First-principles data

r2SCAN+rVV10 shifted to the HSE06 gap run on ordered Ag2Se0.5S0.5 (I4_1md) finished: refractive index extrapolated to infinite wavelength = 2.77, clamped-ion dielectric permittivity ε(∞) = 7.69, refractive index at a wavelength of 589 nm = 3.19, birefringence in the long-wavelength limit = 0.022, Δn at 589 nm = 0.182, E_onset (direct absorption, α = 1/μm) = 2.06 eV